[rev-vdW-DF2] AlH₂(CF3COCHCOCF3) adsorbate on the (111) facet of Cu, hfac: hexafluoroacetylacetonate (remark: this method missed its lab check; a bond is so stretched that an adsorbate may be little more than its pieces): adsorption energy (negative values indicate binding) = -1.40 eV, formation energy with Al(s), H₂O(g), CH₄(g), HF(g) and H₂(g) as reference species = 7.39 eV
[rev-vdW-DF2] acetic acid adsorbed on Ru(0001), with a quarter layer of O in hcp hollows (2×2), coverage 0.99 per nm², intact (remark: not checked against measurements): E_ads (negative for stable adsorption) = -1.18 eV
[HSE06-D3//r2SCAN+rVV10] SiMe2(NMe2)2 adsorbed on hydroxylated monoclinic HfO2(-111), with 2.3 terminal OH, 2.3 bridging OH and 2.3 H2O per nm², coverage 0.76 per nm², intact (remark: not checked against measurements): E_ads (negative for stable adsorption) = -0.98 eV
[r2SCAN+rVV10] Si₂H₆ on free-standing monolayer MoS₂ with 1/16 of the top-layer S atoms removed, coverage 0.72 per nm², intact (remark: not checked against measurements; at best metastable, as a reacted form is lower in r2SCAN+rVV10): E_ads (negative for stable adsorption) = -0.34 eV
[r2SCAN+rVV10//rev-vdW-DF2] adsorbed cyclo[CH₂CH₂CH₂CH₂CH₂] on the Si-terminated TaSi₂(101̄2) surface (remark: the same calculation in rev-vdW-DF2 missed its lab check): adsorption energy (negative values indicate binding) = -0.44 eV, formation energy ΔEf with respect to gaseous CH₄ and H₂ = 3.49 eV
[r2SCAN+rVV10] Ni(100) with adsorbed HF and no other surface species or termination layer, coverage 1.04 per nm², intact (remark: this method missed its lab check): E_ads (negative for stable adsorption) = -0.33 eV
[RPBE//rev-vdW-DF2] MoO₂Cl₂ adsorbed on the silicon-terminated (112) face of tetragonal MoSi₂ already covered with 19.4 molybdenum atoms per square nanometer, 1.24 nm² cell (remark: the same calculation in rev-vdW-DF2 missed its lab check on clean surfaces; the surface itself rearranges; an adsorbed state may be short-lived; it may split as it lands): adsorption energy (negative values indicate binding) = -5.02 eV
[rev-vdW-DF2//r2SCAN+rVV10] SiH₂Cl₂ adsorbed on a clean amorphous InGaZnO₄ surface, coverage 0.86 per nm², intact (remark: not checked against measurements; one small patch, and a learned potential made the glass; at best metastable, as a reacted form is lower in r2SCAN+rVV10): E_ads (negative for stable adsorption) = -0.79 eV
[RPBE//rev-vdW-DF2] cyclo[CH(SiCl₃)CHCHCHCH]/PtSi(011), Si-terminated (axes b < a < c) (remark: the same calculation in rev-vdW-DF2 missed its lab check): adsorption energy (negative values indicate binding) = -0.94 eV, formation energy relative to HCl(g), SiH₄(g), CH₄(g) and H₂(g) = 3.58 eV
[ωB97M-V//r2SCAN+rVV10] Si(OEt)4 adsorbed on fluorinated wurtzite ZnO(10-10), with 11.9 F per nm², coverage 0.50 per nm², intact (remark: not checked against measurements; the surface is metastable, as it has a lower form; a bond of the surface opens): E_ads (negative for stable adsorption) = -1.91 eV
[rev-vdW-DF2//r2SCAN+rVV10] GaMe2(OiPr) adsorbed on α-cristobalite SiO2(101) with 4.9 single silanols per nm², coverage 0.61 per nm², intact (remark: the same calculation in r2SCAN+rVV10 missed its lab check; counts from the monomer, though the vapour can be largely dimers): E_ads (negative for stable adsorption) = -1.27 eV
[ωB97M-V//r2SCAN+rVV10] aniline adsorbed on fluorinated monoclinic ZrO2(-111), with 18.0 F per nm², coverage 0.75 per nm², intact (remark: not checked against measurements; the surface is metastable, as it has a lower form; a bond of the surface opens): E_ads (negative for stable adsorption) = -1.50 eV
[r2SCAN+rVV10//rev-vdW-DF2] WO₂I on the (110) surface of tungsten (remark: the same calculation in rev-vdW-DF2 missed its lab check; some starts fell apart, so it may be short-lived): adsorption energy (negative values indicate binding) = -5.89 eV, formation energy referenced to solid W and gas-phase HI, H₂O and H₂ = -3.87 eV
[rev-vdW-DF2] Ru(Me-amd)2(CO)2 adsorbed on Al-terminated RuAl(100), Me-amd: N,N'-dimethylacetamidinate (remark: this method missed its lab check): adsorption energy (negative values indicate binding) = -2.19 eV, formation energy with Ru(s), CH₄(g), NH₃(g), H₂O(g) and H₂(g) as reference species = 10.96 eV
[rev-vdW-DF2] CH₃CHCH₂(ads) on CoSi₂(111) with Si termination (remark: this method missed its lab check): adsorption energy (negative values indicate binding) = -0.65 eV, formation energy ΔEf with respect to gaseous CH₄ and H₂ = 2.18 eV
[rev-vdW-DF2//r2SCAN+rVV10] clean anatase TiO₂(101) with adsorbed N₂H₄, coverage 0.86 per nm², intact: E_ads (negative for stable adsorption) = -1.30 eV